HSE06 (partly with r2SCAN force constants) + T-matrix predicts that a Fe atom occupying a C lattice site in 3C-carborundum (neutral, Fe relaxed off the site, like an interstitial beside a vacancy) (remark: not checked against measurements; from a small supercell, whose images affect the defect strongly) has a lowest resonant phonon-scattering frequency (sharp or broad, from the scattering phase shifts) of 3.8 THz.